We ran transition-state theory on HSE06-D3(BJ)//r²SCAN+rVV10 on the reaction [C2H3O2]* + Hf(MeCp)2Me(OMe) → Me* + [C2H3O2]Hf(MeCp)2(OMe)* (Hf(MeCp)2Me(OMe) = methoxo(methyl)bis(methylcyclopentadienyl)hafnium) at a full inhibitor layer of acetic acid (bound by AcOH + OH* → C2H3O2* + H2O; 6.7 per nm²) on amorphous HfO2 with 6.7 OH/nm² (1.19 nm² supercell, gas pressure 10 Pa) (remark: not checked against measurements; one patch of a glass that a learned potential made; other bonds change too; with estimated vibrations) and found that its Arrhenius activation energy of the reaction from the adsorbed state (250 °C) is 2.02 eV, its log10 of the rate constant of the reaction from the adsorbed state in s⁻¹ (250 °C) is -8.6, its log10 of the reverse rate constant in s⁻¹ (250 °C) is 10.8 and its log10 of the forward rate per site in s⁻¹, ignoring the reverse reaction (250 °C) is -15.4. When the reaction O-[C5H13O2Si]* + Ru(EtCp)2 → O-Ru(EtCp)* + [C5H13O2Si]EtCp (Ru(EtCp)2 = bis(ethylcyclopentadienyl)ruthenium) at a full inhibitor layer of trimethoxy(propyl)silane (bound by Si(nPr)(OMe)3 + H* → SiC5H13O2* + CH4O; 2.8 per nm²) on amorphous SiO2 with 4.1 OH/nm² (1.45 nm² supercell, gas pressure 10 Pa) is calculated with transition-state theory on optB88-vdW//r²SCAN+rVV10 (remark: not checked against measurements; from a constrained structure, not a true saddle; one patch of a glass that a learned potential made; the slab has a lower form; with estimated vibrations), the Arrhenius activation energy of the reaction from the adsorbed state (250 °C) is 5.57 eV, the log10 of the rate constant of the reaction from the adsorbed state in s⁻¹ (250 °C) is -42.6 and the log10 of the reaction probability per collision (250 °C) is -53.7. When the reaction [C6H5S]* + Ru(EtCp)2 → EtCp* + [C6H5S]Ru(EtCp) (Ru(EtCp)2 = bis(ethylcyclopentadienyl)ruthenium) at a full inhibitor layer of benzenethiol (bound by PhSH → C6H5S* + ½ H2; 2.8 per nm²) on clean TiN (100) facet (1.78 nm² supercell, gas pressure 10 Pa) is calculated with transition-state theory on optB88-vdW//r²SCAN+rVV10 (remark: not checked against measurements; from a constrained structure, not a true saddle; the constraint may raise the top; the products lie above the transition state; with estimated vibrations), the Arrhenius activation energy of the reaction from the adsorbed state (250 °C) is 2.57 eV, the log10 of the rate constant of the reaction from the adsorbed state in s⁻¹ (250 °C) is -11.2 and the log10 of the reaction probability per collision (250 °C) is -25.7. We ran transition-state theory on rev-vdW-DF2//r²SCAN+rVV10 on the reaction [C5H7O2]* + Mo(PhEt)2 → [C5H7O2]Mo(PhEt)* + PhEt (Mo(PhEt)2 = bis(ethylbenzene)molybdenum) at a full inhibitor layer of acetylacetone (enol) (bound by Hacac + OH* → C5H7O2* + H2O; 3.6 per nm²), less one molecule per cell, on amorphous Al2O3 with 7.2 OH per nm² (1.11 nm² cell, gas at 10 Pa) (remark: not checked against measurements; a lower path may exist; crowded by its periodic images; from a constrained structure, not a true saddle; one patch of a glass that a learned potential made; the slab has a lower form; with estimated vibrations) and found that its Arrhenius activation energy of the reaction from the adsorbed state (250 °C) is 2.99 eV and its log10 of the rate constant of the reaction from the adsorbed state in s⁻¹ (250 °C) is -16.6.